Simulation summary

CaRuIn$_{4}$ (Pmma); DFT-r2SCAN; ρλ along the worst axis 32.6 ×10⁻¹⁶ Ω m²